Relaxed structures from a DFT study of interstitial Co in Mg3CdTe4 (P-43m)

They can include metastable forms and reference structures, such as a clean host or a free molecule. Learned potentials proposed many of the starting structures, and made any amorphous part.

A periodic cell (12 Cd, 1 Co, 36 Mg and 48 Te atoms, charge -1, atomic moments summing to 1.8 μB), relaxed in r2SCAN+rVV10:
97
Lattice="6.4584 12.9167 6.4584 6.4584 6.4584 -12.9167 -6.4584 12.9167 -6.4584" pbc="T T T"
Te 1.45 21.191 -17.558
Mg 3.145 12.99 -16.069
Mg -0.063 16.23 -16.05
Te 4.758 14.588 -14.459
Te 1.575 17.868 -14.512
Te 4.667 21.129 -14.38
Te 4.737 27.595 -14.426
Mg 3.154 16.236 -12.892
Cd -0.088 19.484 -12.882
Cd 6.366 25.878 -12.856
Cd 6.409 6.538 -12.845
Mg 3.153 9.787 -12.817
Cd -0.08 12.997 -12.809
Cd 6.382 12.971 -12.796
Cd 6.42 19.445 -12.844
Mg 3.088 22.716 -12.758
Te 4.684 11.416 -11.171
Te 1.604 14.634 -11.24
Te 7.991 14.674 -11.194
Te -1.698 17.839 -11.236
Te 4.738 17.834 -11.231
Te 1.523 21.069 -11.168
Te 8.029 21.1 -11.202
Te 4.73 24.29 -11.172
Te 7.98 27.514 -11.204
Mg -3.298 12.97 -9.675
Mg -0.047 16.231 -9.687
Mg 3.147 6.562 -9.588
Mg 6.366 16.264 -9.6
Mg 3.14 19.434 -9.609
Mg 9.627 19.474 -9.59
Mg 6.376 22.68 -9.606
Mg 3.135 25.92 -9.582
Mg 6.258 9.848 -9.528
Mg 0.001 9.856 -9.505
Mg 3.024 12.937 -9.503
Mg 9.558 13.086 -9.547
Te -1.647 14.581 -8.221
Te 4.75 14.63 -8.055
Te 4.675 8.21 -7.963
Te 7.998 11.391 -7.983
Te 1.557 17.799 -8.011
Te 8.014 17.854 -7.998
Te 4.738 21.073 -8.03
Te 11.222 21.114 -7.993
Te 1.538 24.264 -8.004
Te 8.008 24.272 -8.014
Te 4.746 27.549 -8.004
Te 1.38 11.523 -7.851
Mg -3.157 16.094 -6.468
Mg 3.149 3.312 -6.374
Cd -0.084 6.575 -6.367
Mg 3.021 9.874 -6.432
Cd 6.342 13.028 -6.355
Mg 3.197 16.218 -6.388
Cd -0.054 19.442 -6.385
Mg 3.148 22.659 -6.384
Mg 9.604 16.273 -6.336
Cd 6.398 19.511 -6.344
Cd -1.122 13.987 -5.399
Te -1.654 11.164 -4.797
Te 4.749 11.332 -4.753
Te 1.693 14.584 -4.804
Te 4.767 17.834 -4.756
Te 4.76 24.224 -4.766
Te 1.602 8.141 -4.731
Te 8.013 14.647 -4.728
Te -1.796 17.913 -4.685
Te 11.225 17.857 -4.717
Te 1.548 21.08 -4.726
Te 8.025 21.13 -4.711
Co -2.634 15.482 -3.894
Mg -3.165 12.903 -3.276
Mg -0.062 16.092 -3.281
Mg 3.184 12.991 -3.167
Mg -0.063 3.34 -3.137
Mg 3.149 6.484 -3.13
Mg -0.055 9.696 -3.142
Mg 6.347 9.749 -3.134
Mg 6.379 16.243 -3.136
Mg 3.138 19.411 -3.145
Mg -0.074 22.695 -3.127
Te 1.567 11.357 -1.573
Te 4.746 14.637 -1.552
Te 1.49 17.776 -1.6
Te 4.747 21.062 -1.602
Te 1.577 4.869 -1.491
Te 4.726 8.148 -1.529
Te 8.013 17.833 -1.543
Te 1.584 24.284 -1.546
Mg 3.146 9.777 0.09
Cd 6.373 13.008 0.082
Mg 3.136 16.248 0.051
Mg 3.15 22.609 0.068
Te 4.747 11.365 1.729
Te 7.997 14.64 1.71
Te 4.739 17.821 1.705

A periodic cell (12 Cd, 1 Co, 36 Mg and 48 Te atoms, atomic moments summing to 1.3 μB), relaxed in r2SCAN+rVV10 with forces of up to 0.14 eV/Å left:
97
Lattice="6.4584 12.9167 6.4584 6.4584 6.4584 -12.9167 -6.4584 12.9167 -6.4584" pbc="T T T"
Te 1.546 21.13 -17.609
Mg 3.14 12.99 -16.067
Mg 3.158 19.293 -16.064
Mg -0.104 16.225 -16.048
Te 4.726 14.636 -14.472
Te 4.704 21.09 -14.463
Te 4.73 27.576 -14.455
Te 1.482 17.833 -14.426
Cd 6.386 6.509 -12.892
Mg 3.125 16.226 -12.852
Mg 3.139 9.787 -12.816
Cd -0.09 12.998 -12.829
Cd 6.318 13.034 -12.78
Cd 6.464 19.414 -12.845
Cd -0.15 19.509 -12.82
Mg 3.114 22.699 -12.808
Cd 6.351 25.941 -12.805
Te 4.697 11.393 -11.165
Te 1.582 14.609 -11.211
Te 8.004 14.662 -11.191
Te -1.731 17.822 -11.201
Te 4.75 17.838 -11.247
Te 1.541 21.087 -11.188
Te 8.021 21.105 -11.213
Te 4.729 24.275 -11.195
Te 7.993 27.555 -11.181
Mg -3.307 12.973 -9.659
Mg -0.056 16.221 -9.661
Mg 3.136 6.569 -9.601
Mg 6.32 9.815 -9.572
Mg 9.58 13.04 -9.58
Mg 6.371 16.261 -9.599
Mg 3.161 19.452 -9.627
Mg 9.617 19.474 -9.596
Mg 6.372 22.684 -9.606
Mg 3.126 25.899 -9.599
Mg 0.004 9.883 -9.504
Mg 3.031 12.916 -9.495
Te 4.746 14.62 -8.053
Te -1.746 14.663 -8.129
Te 4.695 8.219 -7.997
Te 8.016 11.372 -8.009
Te 1.581 17.794 -8.043
Te 8.009 17.858 -8.006
Te 4.736 21.085 -8.024
Te 11.211 21.117 -7.999
Te 1.532 24.265 -8.006
Te 8.005 24.275 -8.019
Te 4.719 27.536 -8.015
Te 1.355 11.565 -7.84
Mg 3.035 9.885 -6.457
Mg -3.292 16.251 -6.503
Mg 3.138 3.31 -6.382
Cd -0.082 6.568 -6.377
Cd 6.367 13.021 -6.374
Mg 3.189 16.217 -6.4
Mg 9.604 16.268 -6.366
Cd -0.008 19.461 -6.444
Mg 3.146 22.675 -6.381
Cd 6.389 19.504 -6.346
Cd -0.978 13.858 -5.51
Te 1.592 8.169 -4.758
Te 4.756 11.339 -4.77
Te 4.758 17.823 -4.755
Te 4.756 24.246 -4.755
Te -1.732 11.23 -4.728
Te 8.027 14.641 -4.747
Te 1.64 14.66 -4.722
Te -1.745 17.854 -4.736
Te 11.219 17.86 -4.733
Te 1.546 21.075 -4.735
Te 8.002 21.139 -4.712
Co -2.596 15.484 -3.884
Mg -0.087 3.332 -3.158
Mg 3.19 12.978 -3.172
Mg -0.001 16.238 -3.166
Mg -0.09 22.685 -3.153
Mg 3.124 6.515 -3.143
Mg -0.048 9.715 -3.148
Mg 6.355 9.76 -3.145
Mg 6.391 16.235 -3.149
Mg 3.162 19.438 -3.148
Te 1.591 11.34 -1.583
Te 4.748 14.635 -1.565
Te 8.015 17.833 -1.552
Te 4.758 21.092 -1.593
Te 1.574 24.266 -1.574
Te 1.485 4.949 -1.526
Te 4.729 8.149 -1.543
Te 1.529 17.859 -1.523
Mg 3.162 9.767 0.095
Cd 6.377 13.013 0.077
Mg 3.152 16.238 0.056
Mg 3.141 22.629 0.053
Te 4.745 11.378 1.721
Te 7.998 14.641 1.716
Te 4.733 17.829 1.699

A periodic cell (12 Cd, 36 Mg and 48 Te atoms), relaxed in r2SCAN+rVV10:
96
Lattice="6.4584 12.9167 6.4584 6.4584 6.4584 -12.9167 -6.4584 12.9167 -6.4584" pbc="T T T"
Mg -0.003 16.15 -16.141
Mg 3.221 19.361 -16.139
Te 4.811 14.557 -14.56
Te 1.609 17.753 -14.539
Mg 3.235 9.694 -12.915
Cd 6.433 12.944 -12.888
Mg 3.217 16.151 -12.928
Cd -0.032 19.4 -12.908
Mg 3.231 22.595 -12.922
Cd 6.45 25.848 -12.906
Te 4.814 11.291 -11.266
Te 1.638 14.544 -11.285
Te 8.098 14.562 -11.27
Te -1.647 17.738 -11.279
Te 4.833 17.732 -11.298
Te 1.637 21.006 -11.278
Te 4.824 24.187 -11.286
Te 8.096 27.473 -11.271
Mg 3.233 6.467 -9.687
Mg -0.002 9.706 -9.674
Mg 6.464 9.689 -9.69
Mg 3.218 12.918 -9.672
Mg 0.001 16.139 -9.697
Mg 6.468 16.164 -9.68
Mg 3.236 19.358 -9.7
Mg 6.464 22.594 -9.696
Mg 3.224 25.812 -9.688
Te 4.808 8.119 -8.09
Te 1.606 11.314 -8.065
Te 8.099 11.28 -8.094
Te -1.647 14.563 -8.098
Te 4.827 14.557 -8.101
Te 1.642 17.727 -8.101
Te 8.096 17.762 -8.083
Te 4.822 21.004 -8.104
Te 1.624 24.19 -8.091
Te 8.093 24.191 -8.098
Te 4.817 27.459 -8.104
Cd 0.005 6.467 -6.461
Mg -3.225 9.681 -6.456
Mg 3.216 9.709 -6.455
Cd -6.446 12.92 -6.464
Cd 6.468 12.927 -6.463
Mg 3.24 16.144 -6.458
Mg -3.238 16.156 -6.464
Mg 9.692 16.162 -6.459
Cd 0.008 19.368 -6.466
Mg 3.228 22.595 -6.466
Cd 6.457 25.831 -6.465
Mg 3.229 29.056 -6.465
Cd -0.037 12.953 -6.426
Cd 6.466 19.405 -6.444
Te 1.646 8.095 -4.822
Te -1.638 11.278 -4.816
Te 4.83 11.285 -4.832
Te -4.815 14.552 -4.821
Te 1.637 14.562 -4.819
Te 8.11 14.551 -4.826
Te -1.632 17.739 -4.827
Te 4.838 17.745 -4.827
Te 11.288 17.751 -4.824
Te 1.644 21.001 -4.825
Te 8.094 21.033 -4.809
Te 4.822 24.193 -4.83
Mg 0.004 3.236 -3.227
Mg 3.216 6.441 -3.218
Mg 0.006 9.682 -3.231
Mg 6.452 9.679 -3.232
Mg 3.235 12.915 -3.239
Mg 6.472 16.146 -3.235
Mg 0.003 16.152 -3.225
Mg -3.223 19.373 -3.23
Mg 3.235 19.363 -3.231
Mg 0.009 22.599 -3.233
Mg 3.234 25.83 -3.235
Te 1.607 4.839 -1.613
Te 4.82 8.084 -1.641
Te 1.647 11.276 -1.644
Te -1.635 14.547 -1.644
Te 4.83 14.553 -1.647
Te 8.099 17.744 -1.638
Te 1.628 17.752 -1.628
Te -1.639 21.02 -1.638
Te 4.823 21.013 -1.642
Te 1.646 24.192 -1.638
Mg 3.238 9.685 0
Cd 0.011 12.918 -0.012
Cd 6.459 12.923 0.001
Mg 3.232 16.146 -0.016
Te 4.831 11.279 1.635
Te 1.647 14.55 1.626
Te 8.096 14.554 1.637
Te 4.829 17.735 1.622
Mg 3.239 12.919 3.228
Mg 3.232 19.361 3.222
Te 4.825 14.556 4.823

A periodic cell (12 Cd, 1 Co, 36 Mg and 48 Te atoms, charge +2, atomic moments summing to 2.7 μB), relaxed in r2SCAN+rVV10:
97
Lattice="6.4584 12.9167 6.4584 6.4584 6.4584 -12.9167 -6.4584 12.9167 -6.4584" pbc="T T T"
Te 1.623 17.715 -14.547
Mg 3.231 16.111 -12.94
Cd -0.007 19.349 -12.917
Mg 3.232 22.596 -12.817
Te 4.818 11.284 -11.318
Te 1.645 14.54 -11.297
Te -1.639 17.72 -11.3
Te 4.799 17.75 -11.317
Te 1.62 20.98 -11.277
Te 4.85 24.209 -11.292
Mg 6.339 9.663 -9.708
Mg 3.214 12.891 -9.716
Mg -0.004 16.127 -9.729
Mg 6.478 16.183 -9.721
Mg 3.229 19.368 -9.681
Mg 0.012 22.591 -9.682
Mg 6.448 22.602 -9.678
Mg 3.241 25.806 -9.68
Mg 6.469 29.026 -9.693
Te 8.154 11.225 -8.173
Te 4.841 14.545 -8.168
Te 4.811 8.054 -8.094
Te 1.643 11.262 -8.119
Te -1.608 14.517 -8.129
Te 1.638 17.693 -8.106
Te 8.104 17.756 -8.117
Te 4.815 20.999 -8.104
Te 1.634 24.181 -8.101
Te 8.091 24.191 -8.107
Te 4.822 27.456 -8.11
Mg -3.217 16.128 -6.6
Cd 0.149 19.519 -6.603
Mg 3.213 9.664 -6.488
Cd 0.023 12.89 -6.49
Mg 3.275 16.127 -6.479
Mg 9.696 16.172 -6.483
Cd 6.465 19.381 -6.477
Mg 3.239 22.602 -6.469
Mg 9.658 22.601 -6.464
Cd 6.46 25.829 -6.475
Mg 3.229 29.048 -6.483
Cd 6.374 13.02 -6.395
Te 4.852 11.233 -4.868
Te -1.601 11.256 -4.859
Te 1.677 14.517 -4.872
Te 8.142 14.535 -4.853
Te 4.847 17.723 -4.855
Te 1.645 8.078 -4.841
Te -4.769 14.585 -4.797
Te -1.672 17.69 -4.797
Te 11.289 17.736 -4.802
Te 1.651 21.012 -4.792
Te 8.095 20.997 -4.836
Te 4.836 24.185 -4.846
Mg 3.226 6.432 -3.267
Mg 0.004 9.649 -3.253
Mg -3.227 12.782 -3.253
Mg 3.277 12.903 -3.271
Co -3.223 16.144 -3.277
Mg 0.14 16.141 -3.262
Mg 6.473 16.127 -3.26
Mg 6.461 22.593 -3.253
Mg 3.245 25.826 -3.279
Mg 3.276 19.351 -3.242
Mg 9.655 19.363 -3.233
Mg 0.004 22.638 -3.24
Te 1.624 4.824 -1.662
Te -1.627 8.079 -1.652
Te 4.785 8.09 -1.652
Te 1.643 11.283 -1.695
Te 4.84 14.537 -1.672
Te -1.679 14.599 -1.714
Te 8.089 17.713 -1.654
Te 4.838 21.002 -1.656
Te 1.66 17.75 -1.638
Te -1.597 21.035 -1.624
Te 1.681 24.198 -1.641
Cd 0.002 6.456 -0.021
Mg 3.232 9.723 -0.008
Cd 6.473 12.922 -0.023
Mg 3.271 16.144 -0.034
Cd 0.036 19.385 0.005
Cd 6.469 19.362 -0.026
Mg 3.249 22.567 -0.009
Cd 0.112 12.827 0.068
Te 1.627 8.118 1.596
Te 4.832 11.299 1.619
Te 8.103 14.543 1.615
Te 1.636 14.589 1.608
Te 4.836 17.734 1.614
Te 1.662 21.002 1.639
Mg 3.252 6.59 3.212
Mg 3.225 12.926 3.198
Mg 6.472 16.14 3.185
Mg 3.245 19.346 3.223
Te 4.812 14.585 4.797
Cd 6.32 12.787 6.303

A periodic cell (6 Cd, 1 Co, 18 Mg and 24 Te atoms, charge +1, atomic moments summing to 1.9 μB), relaxed in r2SCAN+rVV10 with forces of up to 0.10 eV/Å left:
49
Lattice="6.4584 -6.4584 6.4584 6.4584 -6.4584 -6.4584 6.4584 12.9167 0" pbc="T T T"
Te 8.152 1.651 -4.862
Te 11.324 4.807 -4.858
Te 8.119 -4.794 -4.841
Te 11.255 -1.648 -4.796
Mg 9.703 -6.41 -3.228
Mg 6.497 -3.219 -3.229
Mg 12.912 -3.23 -3.221
Mg 9.694 0.023 -3.218
Mg 12.951 3.251 -3.223
Mg 9.8 6.464 -3.245
Te 14.563 -1.616 -1.658
Te 7.991 4.953 -1.734
Te 8.091 -8.037 -1.638
Te 4.854 -4.802 -1.631
Te 11.298 -4.801 -1.602
Te 8.096 -1.592 -1.626
Te 4.826 1.643 -1.64
Te 11.273 1.689 -1.639
Mg 9.791 -9.56 -0.099
Cd 12.919 0.031 -0.072
Mg 9.643 3.305 -0.063
Cd 6.485 -6.409 0.027
Cd 12.932 -6.449 0.011
Mg 3.239 -3.198 -0.029
Mg 9.668 -3.207 -0.028
Mg 16.167 -3.192 -0.041
Cd 0.045 0.018 -0.002
Cd 6.44 0.012 0.014
Mg 3.226 3.257 -0.04
Cd 6.447 6.483 0.16
Te 8.119 -4.779 1.65
Te 4.809 -1.612 1.636
Te 8.088 1.697 1.591
Te 14.64 1.675 1.596
Te 11.266 4.841 1.59
Te 11.308 -8.071 1.657
Te 11.314 -1.59 1.668
Te 8.138 8.128 1.65
Co 12.949 0.263 2.948
Mg 9.687 -6.445 3.229
Mg 12.925 -3.299 3.198
Mg 6.449 -3.203 3.216
Mg 9.62 0.036 3.196
Mg 12.914 3.266 3.18
Mg 9.722 6.474 3.228
Te 4.853 -4.82 4.826
Te 8.084 -1.604 4.802
Te 11.344 1.573 4.775
Te 14.541 4.824 4.795

A periodic cell (12 Cd, 1 Co, 36 Mg and 48 Te atoms, charge -1, atomic moments summing to 1.8 μB), relaxed in r2SCAN+rVV10:
97
Lattice="6.4584 12.9167 6.4584 6.4584 6.4584 -12.9167 -6.4584 12.9167 -6.4584" pbc="T T T"
Te 1.649 21.008 -17.703
Mg 0.019 16.167 -16.14
Mg 3.24 25.822 -16.091
Te 4.651 14.501 -14.482
Te 1.626 17.771 -14.532
Cd 0.048 12.939 -12.909
Mg -3.213 16.17 -12.885
Mg 3.183 16.157 -12.888
Cd -0.036 19.393 -12.917
Mg 3.261 22.602 -12.936
Mg 3.347 9.802 -12.828
Te 5.003 11.46 -11.438
Te 4.843 17.748 -11.292
Te 1.67 21.008 -11.318
Te 4.841 24.201 -11.284
Te 1.626 14.57 -11.229
Te -1.664 17.8 -11.243
Te 8.018 14.495 -11.07
Mg 6.398 9.793 -9.795
Mg 3.346 12.865 -9.794
Mg 0.101 22.684 -9.766
Mg 3.254 6.494 -9.696
Mg 0.029 9.718 -9.687
Mg -3.23 12.933 -9.686
Mg -0.032 16.161 -9.684
Mg 3.247 19.392 -9.704
Mg 6.472 22.601 -9.683
Mg 9.647 25.817 -9.678
Mg 3.274 25.871 -9.687
Mg 6.447 16.181 -9.622
Te 4.871 8.128 -8.138
Te 8.102 11.247 -8.084
Te 1.667 11.34 -8.141
Te -1.626 14.54 -8.079
Te 4.787 14.575 -8.083
Te 1.623 17.779 -8.118
Te 8.099 17.786 -8.063
Te 4.821 21.021 -8.093
Te 11.258 21.021 -8.089
Te 1.676 24.243 -8.1
Te 8.089 24.164 -8.075
Te 4.848 27.499 -8.072
Mg 3.288 9.755 -6.556
Cd 0.011 12.888 -6.462
Cd 6.501 12.965 -6.514
Mg 3.232 16.203 -6.478
Mg 9.709 16.172 -6.462
Cd -0.005 19.391 -6.462
Mg 3.244 22.631 -6.458
Mg -3.211 9.718 -6.441
Mg -3.232 16.122 -6.444
Cd 6.495 19.444 -6.431
Te 1.701 8.181 -4.918
Te 4.859 11.327 -4.865
Te 1.629 14.609 -4.873
Te -1.583 11.257 -4.789
Te 8.119 14.575 -4.825
Te -1.638 17.767 -4.835
Te 4.841 17.781 -4.824
Te 11.306 17.764 -4.827
Te 1.632 21.038 -4.831
Te 8.133 21.066 -4.817
Te 4.837 24.221 -4.823
Mg 3.3 13.04 -3.322
Mg 0.014 16.178 -3.25
Mg -3.218 12.896 -3.237
Mg 6.497 16.192 -3.237
Mg 3.238 19.406 -3.23
Mg -0.016 22.639 -3.24
Mg 3.126 6.446 -3.119
Mg -0.076 9.55 -3.108
Co 2.505 9.041 -2.476
Te 4.928 8.211 -1.707
Te 1.732 11.412 -1.729
Te -1.605 14.556 -1.666
Te 1.605 4.705 -1.592
Te 4.867 14.601 -1.646
Te 1.649 17.756 -1.64
Te 8.127 17.773 -1.626
Te -1.609 21.025 -1.625
Te 4.838 21.039 -1.633
Te 1.639 24.21 -1.634
Cd 1.016 7.517 -0.988
Cd 0.018 0.051 -0.005
Cd 0.004 12.931 0.002
Cd 6.432 12.893 -0.001
Mg 3.255 16.169 -0.007
Cd 0.017 19.395 0.007
Cd 6.452 19.377 0
Mg 3.079 9.537 0.098
Te 4.776 11.253 1.593
Te 8.084 14.538 1.611
Te 1.659 14.559 1.622
Te 4.836 17.756 1.648
Te 1.644 21.028 1.631
Mg 3.251 12.914 3.23
Mg 6.465 16.125 3.239

A periodic cell (6 Cd, 1 Co, 18 Mg and 24 Te atoms, atomic moments summing to 1.2 μB), relaxed in r2SCAN+rVV10 with forces of up to 0.18 eV/Å left:
49
Lattice="6.4584 -6.4584 6.4584 6.4584 -6.4584 -6.4584 6.4584 12.9167 0" pbc="T T T"
Te 8.127 -4.815 -4.803
Te 11.272 -1.62 -4.76
Te 8.173 1.684 -4.847
Te 11.327 4.856 -4.829
Mg 12.995 3.261 -3.277
Mg 9.724 6.531 -3.291
Mg 9.732 -6.434 -3.206
Mg 6.503 -3.23 -3.201
Mg 12.933 -3.218 -3.191
Mg 9.665 0.045 -3.154
Mg 6.522 3.164 -3.148
Co 9.222 2.763 -2.7
Te 11.361 1.696 -1.668
Te 8.175 4.887 -1.68
Te 8.121 -8.064 -1.633
Te 4.852 -4.816 -1.633
Te 11.317 -4.816 -1.581
Te 1.642 -1.643 -1.64
Te 8.118 -1.646 -1.592
Te 14.578 -1.605 -1.631
Te 4.815 1.628 -1.599
Mg 9.718 -9.664 -0.02
Cd 12.907 -6.494 0.048
Mg 3.257 -3.218 -0.011
Mg 9.702 -3.242 0.05
Mg 16.224 -3.186 -0.036
Cd 12.908 -0.058 0.049
Cd 0.046 0.026 -0.008
Cd 6.469 -0.004 0.011
Mg 9.6 3.128 -0.004
Mg 3.251 3.246 0.035
Cd 12.894 6.425 0.013
Cd 6.439 6.432 0.05
Te 8.079 -4.843 1.646
Te 14.549 1.667 1.578
Te 11.239 4.776 1.604
Te 8.132 8.08 1.599
Te 11.292 -8.105 1.685
Te 11.313 -1.682 1.702
Te 4.832 -1.636 1.653
Te 8.068 1.594 1.705
Mg 9.683 -6.448 3.25
Mg 6.484 -3.214 3.242
Mg 12.924 3.241 3.199
Mg 9.723 6.466 3.214
Mg 9.714 -0.011 3.256
Te 4.85 -4.815 4.822
Te 11.333 1.622 4.819
Te 8.112 -1.624 4.862

A periodic cell (12 Cd, 1 Co, 36 Mg and 48 Te atoms, charge +2, atomic moments summing to 2.7 μB), relaxed in r2SCAN+rVV10:
97
Lattice="6.4584 12.9167 6.4584 6.4584 6.4584 -12.9167 -6.4584 12.9167 -6.4584" pbc="T T T"
Mg 3.201 19.362 -16.158
Mg 3.23 25.827 -16.125
Te 1.632 17.735 -14.554
Te 4.803 14.526 -14.534
Te 4.813 27.461 -14.549
Cd 6.436 12.897 -12.904
Mg 3.202 16.132 -12.927
Cd 0.009 19.359 -12.92
Mg 3.274 22.584 -12.919
Cd 6.369 19.482 -12.828
Te 4.813 11.266 -11.283
Te 1.634 14.544 -11.284
Te 8.076 14.516 -11.264
Te -1.616 17.723 -11.292
Te 4.85 17.691 -11.307
Te 1.672 20.982 -11.308
Te 4.847 24.184 -11.297
Te 8.089 27.467 -11.275
Mg 6.447 9.676 -9.71
Mg 3.218 12.898 -9.713
Mg -0.007 16.115 -9.693
Mg 6.473 16.128 -9.667
Mg 9.696 19.343 -9.666
Mg 3.273 19.363 -9.713
Mg 0.141 22.608 -9.698
Mg 6.473 22.588 -9.702
Mg 3.277 25.813 -9.687
Mg 9.651 25.831 -9.676
Mg 6.454 29.062 -9.686
Te 4.841 8.068 -8.107
Te 8.1 11.235 -8.09
Te 1.611 11.296 -8.107
Te -1.636 14.544 -8.094
Te 4.783 14.549 -8.096
Te 1.642 17.741 -8.138
Te 8.092 17.719 -8.082
Te 4.84 20.994 -8.116
Te 11.273 21.001 -8.098
Te 1.661 24.219 -8.077
Te 8.088 24.178 -8.098
Te 4.831 27.466 -8.095
Mg 3.231 9.688 -6.587
Cd 6.606 13.059 -6.591
Cd -0.011 12.924 -6.46
Mg -3.235 16.121 -6.47
Mg 9.699 16.143 -6.451
Cd 6.473 19.38 -6.466
Cd 12.912 19.374 -6.461
Mg 3.27 22.603 -6.482
Mg 9.683 22.593 -6.467
Cd 6.463 25.824 -6.468
Mg 3.234 16.181 -6.45
Cd 0.115 19.277 -6.369
Mg 3.243 29.032 -6.447
Te 1.683 8.142 -4.779
Te 4.787 11.235 -4.781
Te -1.652 11.293 -4.844
Te -4.825 14.552 -4.827
Te 1.632 14.573 -4.847
Te 8.108 14.552 -4.781
Te -1.66 17.746 -4.84
Te 11.287 17.731 -4.826
Te 4.83 17.762 -4.821
Te 8.101 21.002 -4.828
Te 1.634 21.051 -4.838
Te 4.83 24.194 -4.832
Co 3.237 9.69 -3.256
Mg 9.7 19.374 -3.258
Mg 6.471 22.603 -3.261
Mg 3.214 6.335 -3.235
Mg -0.128 9.676 -3.232
Mg 3.255 13.047 -3.229
Mg 0.023 16.178 -3.247
Mg 6.464 16.181 -3.226
Mg 3.224 19.39 -3.242
Mg -0.012 22.606 -3.207
Mg 3.243 25.806 -3.22
Te 4.777 8.144 -1.699
Te 1.695 11.228 -1.698
Te -1.617 14.544 -1.692
Te 1.61 4.806 -1.614
Te 4.862 14.58 -1.61
Te 8.133 17.746 -1.624
Te 1.644 17.758 -1.642
Te 4.813 21.051 -1.646
Te 1.628 24.195 -1.635
Cd 6.322 19.258 -0.134
Cd 6.491 12.933 0.023
Mg 3.241 16.178 -0.01
Cd 0.007 19.388 -0.001
Mg 3.196 22.607 0.009
Mg 3.228 9.676 0.112
Te 4.847 11.291 1.634
Te 1.686 14.54 1.622
Te 8.116 14.544 1.658
Te 4.828 17.745 1.674
Mg 6.463 16.112 3.239

A periodic cell (6 Cd, 1 Co, 18 Mg and 24 Te atoms, charge +2, net moment 3 μB), relaxed in HSE06:
49
Lattice="6.4584 -6.4584 6.4584 6.4584 -6.4584 -6.4584 6.4584 12.9167 0" pbc="T T T"
Te 8.121 -4.766 -4.78
Te 11.234 -1.664 -4.78
Te 11.265 4.853 -4.758
Mg 9.68 -6.567 -3.228
Mg 6.302 -3.224 -3.228
Co 9.68 -3.218 -3.231
Mg 9.671 0.135 -3.229
Mg 12.9 3.243 -3.199
Mg 9.632 6.48 -3.202
Te 11.245 -4.773 -1.68
Te 8.107 -1.663 -1.683
Te 4.827 1.621 -1.666
Te 11.274 -11.231 -1.6
Te 1.641 -1.632 -1.599
Te 14.566 -1.599 -1.607
Te 11.281 1.651 -1.611
Te 8.081 4.799 -1.605
Te 14.527 4.831 -1.613
Te 11.243 8.083 -1.607
Mg 3.221 3.241 -0.114
Cd 6.589 6.6 -0.101
Mg 16.157 -3.173 0.026
Cd 12.921 0.026 0.007
Mg 16.082 3.223 0.022
Mg 9.724 3.26 0.023
Cd 12.886 6.453 0.006
Mg 9.654 9.657 0.026
Cd 13.009 -6.55 0.113
Mg 9.676 -3.218 0.115
Cd 6.352 0.107 0.11
Te 11.218 -8.057 1.619
Te 8.061 -4.831 1.637
Te 14.52 -4.763 1.62
Te 4.831 -1.668 1.621
Te 11.287 -1.604 1.639
Te 8.132 1.624 1.62
Te 14.516 1.646 1.666
Te 11.286 4.841 1.668
Te 8.084 8.095 1.703
Mg 9.634 -6.447 3.238
Mg 6.458 -3.243 3.234
Mg 12.893 -3.19 3.235
Mg 9.718 0.017 3.239
Mg 6.589 3.247 3.232
Mg 12.902 3.244 3.256
Mg 9.715 6.469 3.26
Te 8.072 -1.6 4.79
Te 11.255 1.656 4.864
Cd 12.768 6.34 6.356

A periodic cell (6 Cd, 1 Co, 18 Mg and 24 Te atoms, charge +1, net moment 2 μB), relaxed in HSE06:
49
Lattice="6.4584 -6.4584 6.4584 6.4584 -6.4584 -6.4584 6.4584 12.9167 0" pbc="T T T"
Te 8.08 -4.82 -4.837
Te 11.263 -1.647 -4.837
Te 11.269 4.823 -4.809
Mg 9.675 -6.495 -3.252
Mg 6.375 -3.253 -3.259
Mg 9.682 0.047 -3.261
Co 9.679 -3.234 -3.207
Mg 12.902 3.218 -3.229
Mg 9.657 6.458 -3.233
Te 8.089 -1.663 -1.67
Te 4.813 1.617 -1.669
Te 14.541 4.817 -1.653
Te 11.27 -4.829 -1.645
Te 14.547 -1.647 -1.647
Te 11.273 1.622 -1.641
Te 17.73 1.64 -1.634
Te 8.088 4.788 -1.645
Te 11.259 8.074 -1.635
Te 8.094 11.26 -1.638
Cd 6.53 6.503 -0.074
Cd 12.981 -6.543 0.03
Mg 16.144 -3.217 -0.006
Cd 6.388 0.039 0.031
Cd 12.921 -0.006 -0.024
Mg 3.223 3.215 -0.05
Mg 9.696 3.219 -0.002
Mg 16.109 3.215 -0.01
Cd 12.896 6.429 -0.021
Mg 9.664 9.654 0.002
Mg 9.682 -3.25 0.051
Te 11.247 -8.087 1.607
Te 8.062 -4.846 1.617
Te 14.527 -4.813 1.608
Te 4.813 -1.658 1.615
Te 11.28 -1.627 1.615
Te 8.092 1.613 1.612
Te 14.53 1.624 1.628
Te 11.279 4.81 1.631
Te 8.082 8.071 1.655
Mg 9.652 -6.466 3.213
Mg 6.445 -3.25 3.211
Mg 12.894 -3.225 3.208
Mg 9.697 -0.001 3.213
Mg 6.485 3.219 3.209
Mg 12.903 3.214 3.225
Mg 9.697 6.437 3.23
Te 8.093 -1.649 4.782
Te 11.266 1.624 4.832
Cd 12.843 6.376 6.384
